Simulation summary

Q: What does TASK on r2SCAN geometries give for As-site-doped InAs (F-43m) with 6.6×10²⁰ Ge atoms per cm³ (3.7% of that sublattice) (ordered doping with neutral centers, lattice parameters constrained to undoped r2SCAN+rVV10 values, excluding spin-orbit coupling) (remark: not checked against measurements)?
A: The Fermi level below the valence band edge (undoped host with as many holes in jellium) is 0.209 eV.

Q: What does TASK on r2SCAN geometries give for Si3Ge (P-4m2) with In on 1.56% of the Ge sites (1.9×10²⁰ cm⁻³) (ordered alloy, periodic array of neutral dopants, at the undoped r2SCAN lattice, no spin-orbit coupling) (remark: not checked against measurements; the Fermi level is uncertain)?
A: The Fermi level below the valence band edge is 0.119 eV and the Fermi level below the conduction band edge is 0.812 eV.

Task: estimate the r2SCAN result for Si3Ge:In (P-4m2, [In] = 7.5×10²⁰ cm⁻³, 2.08% of Si sites) (ordered alloy, periodic array of neutral dopants, site beside 2 Si and 2 Ge, at the undoped r2SCAN lattice, site symmetry mm2, no spin-orbit coupling) (remark: not checked against measurements; another form is close in energy, and other methods may prefer it).
Answer: Fermi level below the valence band edge 0.241 eV and Fermi level below the conduction band edge 0.687 eV

Task: estimate the r2SCAN result for In-doped Si3Ge (P-4m2, 1.5×10²¹ cm⁻³, 12.5% of Ge sites substituted) (atomically ordered alloy, neutral dopants on a regular lattice, r2SCAN cell of the dopant-free crystal, SOC off) (remark: not checked against measurements).
Answer: Fermi level below the valence band edge 0.397 eV and Fermi level below the conduction band edge 0.772 eV

Task: estimate the r2SCAN on r2SCAN+rVV10 geometries result for hexagonal 2H-MoTe2 (P63/mmc) with Mo sites 3.12% occupied by Nb (4.1×10²⁰ dopants/cm³) (layered bulk crystal, periodic neutral dopants, pristine r2SCAN+rVV10 cell, no SOC) (remark: not checked against measurements; the sampled k-points may miss some valleys).
Answer: Fermi level below the valence band edge 0.095 eV and Fermi level below the conduction band edge 0.955 eV

Task: estimate the TASK on r2SCAN geometries result for InAs (F-43m) with 6.25% of the As atoms replaced by Si (1.1×10²¹ cm⁻³) (ordered doping with neutral centers, lattice parameters constrained to undoped r2SCAN+rVV10 values, excluding spin-orbit coupling) (remark: not checked against measurements).
Answer: Fermi level below the valence band edge (undoped host with as many holes in jellium) 0.290 eV

Q: What does HSE06 on r2SCAN geometries give for InP (F-43m) with 6.25% of the In atoms replaced by Mg (1.2×10²¹ cm⁻³) (ordered doping with neutral centers, lattice parameters constrained to undoped r2SCAN+rVV10 values, excluding spin-orbit coupling) (remark: not checked against measurements)?
A: The Fermi level below the valence band edge (undoped host with as many holes in rigid bands) is 0.284 eV and the density of states at the Fermi level (undoped host with as many holes in rigid bands) is 6.8e+21 per eV per cm³.

Task: estimate the TASK on r2SCAN geometries result for Ge (Fd-3m) doped with 0.781 at.% substitutional In (3.4×10²⁰ cm⁻³) (periodic arrangement of neutral dopant atoms, undoped bulk r2SCAN cell dimensions, without spin-orbit coupling, E_CBM evaluated at L) (remark: not checked against measurements).
Answer: Fermi level below the valence band edge (undoped host with as many holes in jellium) 0.235 eV

Q: What does LAK on r2SCAN geometries give for GaAs (F-43m) with 6.25% of the Ga atoms replaced by Zn (1.4×10²¹ cm⁻³) (neutral dopants in a periodic supercell, undoped r2SCAN lattice parameters, without SOC) (remark: not checked against measurements)?
A: The Fermi level below the valence band edge is 0.320 eV and the Fermi level below the conduction band edge is 1.705 eV.

Task: estimate the LAK on r2SCAN geometries result for InP (F-43m) with Be on 6.25% of the In sites (1.2×10²¹ cm⁻³) (periodic array of neutral dopants, at the undoped r2SCAN+rVV10 lattice, no spin-orbit coupling) (remark: not checked against measurements).
Answer: Fermi level below the valence band edge (undoped host with as many holes in rigid bands) 0.258 eV and density of states at the Fermi level (undoped host with as many holes in rigid bands) 7.5e+21 per eV per cm³

Task: estimate the r2SCAN result for InP (F-43m) with Be on 3.12% of the In sites (6.1×10²⁰ cm⁻³) (periodic array of neutral dopants, at the undoped r2SCAN+rVV10 lattice, no spin-orbit coupling) (remark: not checked against measurements).
Answer: Fermi level below the valence band edge 0.168 eV and Fermi level below the conduction band edge 1.256 eV

Task: estimate the HSE06 on r2SCAN geometries result for InAs (F-43m) with C on 6.25% of the As sites (1.1×10²¹ cm⁻³) (periodic array of neutral dopants, at the undoped r2SCAN+rVV10 lattice, no spin-orbit coupling) (remark: not checked against measurements).
Answer: Fermi level below the valence band edge (undoped host with as many holes in jellium) 0.299 eV

Task: estimate the HSE06 on r2SCAN geometries result for Si-site-doped SiGe (F-43m) with 7.3×10²⁰ B atoms per cm³ (3.12% of that sublattice) (atomically ordered alloy, neutral dopants on a regular lattice, r2SCAN cell of the dopant-free crystal, SOC off) (remark: not checked against measurements).
Answer: Fermi level below the valence band edge (undoped host with as many holes in jellium) 0.295 eV

Q: What does HSE06 on r2SCAN geometries give for SiGe (F-43m) with 6.25% of the Ge atoms replaced by B (1.5×10²¹ cm⁻³) (atomically ordered alloy, neutral dopants on a regular lattice, r2SCAN cell of the dopant-free crystal, SOC off) (remark: not checked against measurements)?
A: The Fermi level below the valence band edge (undoped host with as many holes in jellium) is 0.450 eV.

Task: estimate the TASK on r2SCAN geometries result for SiGe (F-43m) with 6.25% of the Si atoms replaced by B (1.5×10²¹ cm⁻³) (atomically ordered alloy, neutral dopants on a regular lattice, r2SCAN cell of the dopant-free crystal, SOC off) (remark: not checked against measurements).
Answer: Fermi level below the valence band edge (undoped host with as many holes in rigid bands) 0.501 eV and density of states at the Fermi level (undoped host with as many holes in rigid bands) 5e+21 per eV per cm³

Q: What does TASK on r2SCAN geometries give for Si-site-doped SiGe (F-43m) with 7.3×10²⁰ In atoms per cm³ (3.12% of that sublattice) (atomically ordered alloy, neutral dopants on a regular lattice, r2SCAN cell of the dopant-free crystal, SOC off) (remark: not checked against measurements)?
A: The Fermi level below the valence band edge is 0.300 eV and the Fermi level below the conduction band edge is 1.282 eV.